DFT results

1. V4CrRu3 [Pmmm]: r2SCAN ε_2^inter(3 eV) 33, ε_2^inter(5 eV) 12
2. RhIrB [P2_1/m]: r2SCAN ε_2^inter(3 eV) 14, ε_2^inter(5 eV) 8.8
3. Sc2HfZr6 [C2/m]: r2SCAN ε_2^inter(0.5 eV) 86, ε_2^inter(0.75 eV) 59, ε_2^inter(1 eV) 44, ε_2^inter(1.25 eV) 33, ε_2^inter(1.5 eV) 25, ε_2^inter(2 eV) 24
4. TaPt8Al2 [C2/m]: r2SCAN ε_2^inter(3 eV) 21, ε_2^inter(5 eV) 7.5
5. Ti2MoPt [Fm-3m]: r2SCAN ε_2^inter(0.5 eV) 39, ε_2^inter(0.75 eV) 46, ε_2^inter(1 eV) 39, ε_2^inter(1.25 eV) 46, ε_2^inter(1.5 eV) 43, ε_2^inter(2 eV) 36
6. La5PS4 [I4/mmm]: r2SCAN+rVV10 ε_2^inter(0.5 eV) 15, ε_2^inter(0.75 eV) 3.7, ε_2^inter(1 eV) 2.4, ε_2^inter(1.25 eV) 1.5, ε_2^inter(1.5 eV) 1.2, ε_2^inter(2 eV) 2.0
7. W3Rh5 [Cmmm]: r2SCAN ε_2^inter(3 eV) 25, ε_2^inter(5 eV) 11
8. LaScGa6 [P4/mmm]: r2SCAN ε_2^inter(0.5 eV) 86, ε_2^inter(0.75 eV) 41, ε_2^inter(1 eV) 34, ε_2^inter(1.25 eV) 41, ε_2^inter(1.5 eV) 43, ε_2^inter(2 eV) 31
9. Mn3Fe [Pmmm]: r2SCAN ε_2^inter(3 eV) 18, ε_2^inter(5 eV) 7.4
10. La4As3Se [I4/mmm]: r2SCAN+rVV10 ε_2^inter(3 eV) 7.1, ε_2^inter(5 eV) 7.5
11. ordered Hf0.5Zr2.5N2 [C2/m]: r2SCAN ε_2^inter(3 eV) 11, ε_2^inter(5 eV) 5.6
12. BaCuS3 [P2_1]: r2SCAN+rVV10 ε_2^inter(3 eV) 2.5, ε_2^inter(5 eV) 4.9
13. Ca3Ag8In [R3m]: r2SCAN ε_2^inter(3 eV) 5.4, ε_2^inter(5 eV) 3.4
14. CuAs [P63/mmc]: r2SCAN ε_2^inter(0.5 eV) 97, ε_2^inter(0.75 eV) 51, ε_2^inter(1 eV) 46, ε_2^inter(1.25 eV) 35, ε_2^inter(1.5 eV) 29, ε_2^inter(2 eV) 15
15. SrPt2SnGe [P4/nmm]: r2SCAN ε_2^inter(0.5 eV) 42, ε_2^inter(0.75 eV) 36, ε_2^inter(1 eV) 36, ε_2^inter(1.25 eV) 27, ε_2^inter(1.5 eV) 22, ε_2^inter(2 eV) 15
16. Cu4Au3 [Immm]: r2SCAN ε_2^inter(3 eV) 6.6, ε_2^inter(5 eV) 4.9
17. Rh2AgZn3 [Cmmm]: r2SCAN ε_2^inter(0.5 eV) 21, ε_2^inter(0.75 eV) 30, ε_2^inter(1 eV) 31, ε_2^inter(1.25 eV) 31, ε_2^inter(1.5 eV) 26, ε_2^inter(2 eV) 18
18. Ti2PdC [P63/mmc]: r2SCAN ε_2^inter(3 eV) 19, ε_2^inter(5 eV) 13
19. Th6AsSe2S3 [C2/m]: r2SCAN ε_2^inter(0.5 eV) 54, ε_2^inter(0.75 eV) 51, ε_2^inter(1 eV) 38, ε_2^inter(1.25 eV) 22, ε_2^inter(1.5 eV) 11, ε_2^inter(2 eV) 5.1
20. YSc2B6 [P6/mmm]: r2SCAN ε_2^inter(3 eV) 10, ε_2^inter(5 eV) 7.6
21. ordered Sr0.8Ca0.2Au [P4/mmm]: r2SCAN ε_2^inter(3 eV) 7.9, ε_2^inter(5 eV) 4.5
22. BaRhPdSb2 [P4/nmm]: r2SCAN ε_2^inter(3 eV) 6.8, ε_2^inter(5 eV) 8.1
23. AgAu4 [Immm]: r2SCAN ε_2^inter(0.5 eV) 60, ε_2^inter(0.75 eV) 14, ε_2^inter(1 eV) 6.1, ε_2^inter(1.25 eV) 3.1, ε_2^inter(1.5 eV) 1.8, ε_2^inter(2 eV) 0.89
24. Ca2Pt3Al4Ge [P-4m2]: r2SCAN ε_2^inter(0.5 eV) 79, ε_2^inter(0.75 eV) 44, ε_2^inter(1 eV) 33, ε_2^inter(1.25 eV) 28, ε_2^inter(1.5 eV) 20, ε_2^inter(2 eV) 20
25. Hf2ZrCu4Ge4 [Immm]: r2SCAN ε_2^inter(3 eV) 19, ε_2^inter(5 eV) 11
26. ScNi2In2 [P-3m1]: r2SCAN ε_2^inter(0.5 eV) 27, ε_2^inter(0.75 eV) 13, ε_2^inter(1 eV) 12, ε_2^inter(1.25 eV) 17, ε_2^inter(1.5 eV) 18, ε_2^inter(2 eV) 18
27. IrPd2Bi4 [C2/m]: r2SCAN ε_2^inter(0.5 eV) 66, ε_2^inter(0.75 eV) 73, ε_2^inter(1 eV) 52, ε_2^inter(1.25 eV) 39, ε_2^inter(1.5 eV) 29, ε_2^inter(2 eV) 22
28. Sc4Ni2In5 [P2/m]: r2SCAN ε_2^inter(3 eV) 14, ε_2^inter(5 eV) 8.3
29. CaAu2ZnGa [I-4m2]: r2SCAN ε_2^inter(3 eV) 4.6, ε_2^inter(5 eV) 5.8
30. Hf2NiC [Cmcm]: r2SCAN ε_2^inter(0.5 eV) 35, ε_2^inter(0.75 eV) 22, ε_2^inter(1 eV) 18, ε_2^inter(1.25 eV) 13, ε_2^inter(1.5 eV) 13, ε_2^inter(2 eV) 18
31. BaLaMg2Ru [P4/mmm]: r2SCAN ε_2^inter(0.5 eV) 66, ε_2^inter(0.75 eV) 26, ε_2^inter(1 eV) 10, ε_2^inter(1.25 eV) 6.0, ε_2^inter(1.5 eV) 7.8, ε_2^inter(2 eV) 12
32. NaAu4Ga2 [P2_1/c]: r2SCAN ε_2^inter(3 eV) 9.5, ε_2^inter(5 eV) 4.3